First-principles data

We ran r²SCAN with spin–orbit coupling + Boltzmann transport with a constant mean free path on LaIr2B2C (I4/mmm) (r2SCAN-optimized geometry) (remark: the same calculation in r2SCAN missed its lab check) and found that its apparent carrier concentration from the magnitude of the mean Hall coefficient at 295 K is 1.93 ×10²² cm⁻³ and its ratio of Hall mobility to mean free path (in nm) at 295 K is 2.40 cm²/Vs.

When EtCpH adsorbed on Ni/Si-terminated NiSi(010) (axes b < a < c) (EtCpH: 1-ethylcyclopentadiene) is calculated with r²SCAN+rVV10//rev-vdW-DF2 (remark: the same calculation in rev-vdW-DF2 missed its lab check on binding energies), the adsorption Gibbs free energy ΔG_ads(T, p) at T = 200 °C and p = 10 Pa, harmonic approximation is -1.34 eV, the adsorption Gibbs free energy ΔG_ads(T, p) at T = 300 °C and p = 10 Pa, harmonic approximation is -1.03 eV and the adsorption Gibbs free energy ΔG_ads(T, p) at T = 400 °C and p = 10 Pa, harmonic approximation is -0.73 eV.

When a Zn atom (neighbours O at 1.90, 1.93 and 1.99 Å; H at 1.72 Å; nearest metal Zn at 3.17 Å; 1.72 Å from the defect) at interstitial H (charge 0; as H on metal; nearest metals Zn at 1.7 Å, Zn at 1.8 Å, Ga at 2.9 Å, In at 3.0 Å and Zn at 3.1 Å) in amorphous multicomponent oxide with In, Ga and Zn cations in a mole ratio of 5:1:6 is calculated with LAK on r²SCAN geometries (remark: a learned potential made the glass; the structure isn't a minimum in HSE06; this form is never the stable one in HSE06), the s-projected atomic spin population (PAW sphere) is -0.007 electrons, the p-electron spin moment of the atom within its PAW sphere is 0.014 electrons and the nd↑ − nd↓ in the atom's PAW sphere is 0.048 electrons.

When an In atom (bonded to 5 O at 2.04 to 2.23 Å) in amorphous multicomponent oxide with In, Ga and Zn cations in a mole ratio of 10:1:1 (quenched structure 4, no defects) is calculated with r2SCAN (remark: such values missed their lab check, which had only other elements; a learned potential made the glass), the ¹¹⁵In NQCC (C_Q) is 297 MHz and the asymmetry parameter of the nuclear quadrupole interaction is 0.14.

When CH3NH adsorbate on NiSi2(111), Si-terminated is calculated with r²SCAN+rVV10//rev-vdW-DF2 (remark: the same calculation in rev-vdW-DF2 missed its lab check), the formation energy w.r.t. CH4(g) + NH3(g) + H2(g) is 0.05 eV.

When the splitting of surface-bound Mo(NH3)(OH) into surface-bound Mo(NH2)(OH) and one hydrogen adatom on the (001) face of beta-Mo2N terminated by molybdenum and nitrogen is calculated with rev-vdW-DF2, the breaking N-H bond distance at the TS is 1.33 Å, the abs(ν_imag) at the TS, rigid slab is 1117 cm⁻¹, the Bader charge on the adsorbate in the transition state (net) is -0.34 e and the ZPE(TS) − ZPE(reactant state) is -0.17 eV.

When an ordered monolayer of the phosphonic acid C4H11O3P (R-PO(OH)2 → RPO3* + H2, R = butyl) on bare Co(0001) (3.17 molecules per nm², 1 per cell) is calculated with rev-vdW-DF2, the number of gauche dihedrals in the tail chains is 0 per cell, the avg. no. of bonds to substrate is 6 per molecule and the mean d(O_mol–Co_surf) is 2.14 Å.

We ran ωB97M-V//r²SCAN+rVV10 with a CCSD(T) cluster correction on the reaction Si-H* + SiH2Cl2 → Si-Cl* + SiH3Cl on Si0.5Ge0.5(100)-(2×1) with the dangling bond of each dimer atom saturated by one H (lateral cell area: 1.22 nm²) (remark: not checked against measurements; one random arrangement of the alloy) and found that its reaction energy to the adsorbed products, relative to the separated reactants is -0.28 eV, its ΔE_rxn (separated reactants → separated products) is 0.01 eV and its energy of desorption of the volatile product is 0.30 eV.

When the [010]-oriented step edge on the aluminum-terminated (100) face of NiAl (Pm-3m) (one-layer step without reconstruction, taken from a (501) vicinal with 14.3 Å terraces, most stable PBEsol edge at the centre of the chemical potential window, lowest coordination at Al (CN 8), 0.5 fewer Al per period along the step than bulk and terraces account for) is calculated with PBEsol (remark: such dipoles came out smaller than the few measured ones), the step dipole moment per repeat unit (positive when it reduces the work function) is -0.147 D.

When the reaction Ru(dmpd)* → Ru(CH3C(CH)CHC(CH2)CH3)* + H* on Ru(10-15) (dmpd: 2,4-dimethylpentadienyl) is calculated with non-spin-polarized r²SCAN+rVV10//rev-vdW-DF2 (remark: the same calculation in rev-vdW-DF2 missed its lab check; these minima needn't be the lowest), the forward activation energy from the local minimum immediately preceding the transition state is 0.308 eV and the Ea,rev from the local minimum directly following the TS is 0.689 eV.

We ran HSE06 on r²SCAN geometries on an In atom (bonded to 5 O at 2.09 to 2.27 Å) (the lower in coupling of 2 such) in amorphous multicomponent oxide with In, Ga and Zn cations in a mole ratio of 2:2:1 (quenched structure 7, no defects) (remark: such values missed their lab check, which had only other elements; a learned potential made the glass) and found that its ¹¹⁵In NQCC (C_Q) is -158 MHz.

We ran rev-vdW-DF2 on r²SCAN+rVV10 geometries on the reaction Si-O + HF → Si-F + H-O of one molecule with one Si-O bond in densified a-SiO2 (search over bonds of this kind, lowest result) (remark: barely checked against measurements; the glass is a bond-switching model; probably about 0.2 eV too low, to judge by coupled cluster on molecules) and found that its transition-state energy relative to the gas-phase molecule and pristine glass is 0.41 eV.

When the Langmuir–Hinshelwood step H* + Sc(CH3CH(CH2)CH3)Br2* → CH3CH(CH3)CH3* + ScBr2* on Al3Sc(111) (Al/Sc-terminated) is calculated with harmonic transition-state theory on rev-vdW-DF2 (remark: this method missed its lab check on barriers; the saddle is only one stage's, and another may be higher; DFT didn't follow the whole path), the log₁₀(k1/s⁻¹), forward step, per site with θ = 1 for each adsorbed reactant, T = 200 °C is 5.4, the log₁₀(k1/s⁻¹), forward step, per site with θ = 1 for each adsorbed reactant, T = 300 °C is 6.7, the log₁₀(k1/s⁻¹), forward step, per site with θ = 1 for each adsorbed reactant, T = 400 °C is 7.7 and the log10 kb (s⁻¹ per site, unit coverages) at 300 °C is 6.9.

We ran CCSD(T)//ωB97X-D3(BJ) on the gas-phase dissociative ionization e⁻ + AsH2(NEtMe) → AsH(NEtMe)⁺ + H + 2 e⁻ (remark: not checked against measurements) and found that its thermochemical threshold at 0 K is 9.42 eV.

We ran ωB97M-V//ωB97X-D3(BJ) on gaseous Ru(NMe2)3⁻ (singlet, anion of: tris(dimethylamido)ruthenium) and found that its triplet energy relative to the singlet (without ZPE) is 0.52 eV.

We ran r2SCAN on an H atom (neighbours In at 1.74 Å (which has 4 O); nearest O at 2.55 and 2.84 Å) at an O vacancy holding one H (charge -1; as H on metal; the missing O was bonded to 2 In and 1 Ga; nearest metals Ga at 1.5 Å, In at 1.7 Å, In at 2.3 Å, Ga at 3.8 Å and In at 3.9 Å) in amorphous multicomponent oxide with In, Ga and Zn cations in a mole ratio of 2:1:1 (remark: such values missed their lab check, which had only other elements; a learned potential made the glass; metals trap two of the electrons, and in HSE06 such forms are almost never as stable as charge +1) and found that its ²H quadrupolar coupling constant (C_Q) is 0.057 MHz and its asymmetry parameter of the nuclear quadrupole interaction is 0.10.

We ran HSE06 (partly with r²SCAN force constants) + T-matrix and Boltzmann transport on substitutional As on the B site in zinc-blende BN (net charge: +1, unpaired electrons: 1, free-carrier scattering omitted) (remark: the same calculation in r2SCAN missed its lab check on dopants that give free carriers; the defect's scattering is probably a little low; leaves out scattering by the defect's spin or reorientation; from a small supercell, whose images affect the defect strongly) and found that its defect density required to reduce the lattice thermal conductivity by 10% at 300 K is 2.4e+18 cm^-3 and its defect density required to reduce the lattice thermal conductivity by 50% at 300 K is 4.5e+19 cm^-3.

When GaMe3 adsorbed on amorphous InGaZnO4 with 6.9 OH per nm² (coverage 0.86 per nm², reacted: split into GaC2H6 (on O) and CH3 (on Ga), 1 Ga-C bond opened) is calculated with ωB97M-V//r²SCAN+rVV10 (remark: not checked against measurements; one small patch, and a learned potential made the glass; the surface is metastable, as it has a lower form; other products may be lower), the reactive adsorption energy from the gas (negative if exothermic) is -2.06 eV.

When tetragonal (P42/nmc) Hf0.5Zr0.5O2 co-doped with La on 6.25% and Al on 6.25% of the cation sites, with compensating vacancies on 3.12% of the O sites (relaxed lattice parameters and positions (zero stress), one Hf14Zr14La2Al2O62 SQS, no configurational averaging) is calculated with PBEsol (remark: the same calculation in r2SCAN+rVV10 missed its lab check; the tetragonal cell is distorted, and is tetragonal only on average), the orientationally averaged static dielectric constant, clamped cell is 32.3, the lowest principal clamped static permittivity ε^S is 24.7, the intermediate principal low-frequency dielectric constant at constant strain, ionic plus electronic is 33.8 and the highest principal static relative permittivity at constant strain is 38.5.

We ran B3LYP-D4/C-PCM with no outer waters on the aqueous [Ga(C2H3O2)2(H2O)4]⁺ ion (octahedral, singlet, ligand bound by 2 carboxyl O; ligand, in any protonation state: acetate) and found that its largest harmonic vibrational wave number ν̃ is 3797 cm⁻¹.

When wurtzite GaN with Y on 8.33% of the cation sites ((0001) film at 0% biaxial strain, one quasi-random Ga44Y4N48 cell, uniform polarization reversal through the layered hexagonal structure) is calculated with PBEsol (remark: not checked against measurements), the activation barrier for ferroelectric switching is 481.0 meV per formula unit and the energy difference between the reversed and initial states at fixed dopant positions is 0.3 meV per formula unit.

We ran HSE06+rVV10 on r²SCAN+rVV10 geometries on single Mn atom on freestanding pristine monolayer MoTe2 in the 1H phase (landing site, 63 atoms in the sheet supercell) and found that its HOMO energy relative to the vacuum level on the atom's side is -4.24 eV and its lowest unoccupied molecular orbital (LUMO) energy with respect to the vacuum on the atom's side of the sheet is -3.68 eV.

When gaseous TaCl(NMe2) (name: chloro(dimethylamido)tantalum) is calculated with ωB97M-V//ωB97X-D3(BJ) (remark: a ground state's spin is unsure; spin-contaminated), the electronic energy of the quartet relative to the doublet is 0.17 eV.

When the reaction Hf* + 4 F* + 2 C2H6(g) → Hf vacancy + HfF2(C2H5)2(g) + 2 HF(g) at a top Hf atom (originally bonded to already come out onto the surface, 6.3 Å from its site, and has 6 F) on fluorinated (-111)-oriented slab of monoclinic HfO2 with 18.3 × 10¹⁴ fluorine atoms per cm² (for a reconstructed variant of the surface, lateral cell area 1.31 nm²) is calculated with ωB97M-V//r²SCAN+rVV10 (remark: r2SCAN+rVV10 missed its lab check on which materials etch; the surface has many rebuilt forms, and lower ones may exist; the surface is metastable, as it has a lower form), the overall reaction energy, normalized per atom removed is 7.69 eV.